Simulation summary

Q: What does DFT (r2SCAN) give for trigonal Cr3C14Te6 (P-3) (remark: the magnetic order is undecided)?
A: The max. atomic moment is 2.99 μ_B, the Js is 0.22 T, the absolute spin polarisation at the Fermi level is 40 % and the energy by which FM order is favored over the best competing order is 0.0 meV per magnetic atom.

Task: estimate the r2SCAN+rVV10 result for Tm2MgCS2 (P-3m1).
Answer: volume 17.6 Å³/atom

Task: estimate the DFT (r2SCAN) result for tetragonal ZrIrAl5 (P4/mmm).
Answer: G-modulus 79 GPa and Young's modulus E 196 GPa

Task: estimate the r2SCAN+U+rVV10 result for tetragonal CaMg5Ni2O8 (I4/mmm).
Answer: formation energy from the elements -2.58 eV per atom